DFT results

Task: estimate the r²SCAN on r²SCAN+rVV10 geometries result for the reaction Si-N + H2 → Si-H + H-N of one molecule with one Si-N bond in amorphous Hf2Si2O5N2 (at one 1.71 Å bond picked for a low transition state, with the attacked Si bonded to 2 O and 2 N, and the leaving N to 1 Si and 3 Hf at angles of 84°, 123° and 134° to the bond) (remark: the same calculation in r2SCAN+rVV10 missed its lab check on reaction energies; a learned potential made the glass; other bonds change too; the search is unsure in glasses with a metal; the attacked bond doesn't fully break).
Answer: energy change on reaction, starting from the free gas and the gas-free glass (negative when favoured) 1.21 eV

Q: What does optB88-vdW//rev-vdW-DF2 give for the elementary step HCl* + O* → OH* + Cl* on RuAl(110) with mixed Al/Ru termination (remark: not checked against measurements)?
A: The surface reaction energy ΔE, each adsorbate in its own cell is -1.02 eV.